Cd3Zn2Se4Te [R3m] / PET-OMAD-S+D3(BJ) (machine-learned potential) / single-crystal elastic constant C44 14.65 GPa / Hill-averaged Poisson ratio 0.364 / speed of sound (longitudinal, polycrystalline) 3.663 km s⁻¹ / aggregate shear-wave velocity V<sub>S</sub> 1.696 km s⁻¹ / Debye temperature (elastic) 192.0 K
tetragonal Al<sub>2</sub>Co<sub>5</sub>Ni intermetallic [No. 139] / PET-OMat-S (machine-learned potential) / single-crystal elastic constant C44 102.2 GPa / Hill-averaged Poisson ratio 0.381 / speed of sound (longitudinal, polycrystalline) 5.559 km s⁻¹ / aggregate shear-wave velocity V<sub>S</sub> 2.438 km s⁻¹ / Debye temperature (elastic) 364.4 K
tetragonal CrPt<sub>5</sub> intermetallic [No. 123] / MACE-MPA-0 (machine-learned potential) / single-crystal elastic constant C44 74.59 GPa / Hill-averaged Poisson ratio 0.363 / speed of sound (longitudinal, polycrystalline) 4.168 km s⁻¹ / aggregate shear-wave velocity V<sub>S</sub> 1.933 km s⁻¹ / Debye temperature (elastic) 262.0 K
cubic NbRu<sub>2</sub>Mg intermetallic [No. 225] / DFT-PBEsol / single-crystal elastic constant C44 92.33 GPa / Hill-averaged Poisson ratio 0.309 / speed of sound (longitudinal, polycrystalline) 6.075 km s⁻¹ / aggregate shear-wave velocity V<sub>S</sub> 3.193 km s⁻¹ / Debye temperature (elastic) 432.4 K